DFT results

r2SCAN's bands fitted to HSE06's (with spin-orbit coupling) predicts that tetragonal BiCuOSe (bismuth copper oxyselenide) in P4/nmm has a HSE06+SOC band gap of the bands used of 0.72 eV. r2SCAN's bands fitted to HSE06's (with spin-orbit coupling) predicts that rhombohedral La6MoO12 in R-3 has a HSE06+SOC band gap of the bands used of 3.89 eV. r2SCAN's bands fitted to HSE06's (with spin-orbit coupling) gives tetragonal GaP (gallium phosphide) in P4_2/mnm (temperature: 300, bands: hse06, carriers: holes, doping: 19) a HSE06+SOC band gap of the bands used of 1.83 eV. r2SCAN's bands fitted to HSE06's (with spin-orbit coupling) predicts that hexagonal antiperovskite Ba3SbN (temperature: 600, bands: hse06, carriers: holes, doping: 19) has a HSE06+SOC band gap of the bands used of 1.30 eV.